DFT results

gas-phase reaction SnMe3(OH) → SnMe2(OH) + Me; a collision-limit estimate on PBE0-D3(BJ) (remark: not checked against measurements); log10 of the upper limit to the high-pressure-limit rate constant (s⁻¹) at 200 °C -12.4; log10 of the upper limit to the high-pressure-limit rate constant (s⁻¹) at 300 °C -7.1; log10 of the upper limit to the high-pressure-limit rate constant (s⁻¹) at 400 °C -3.3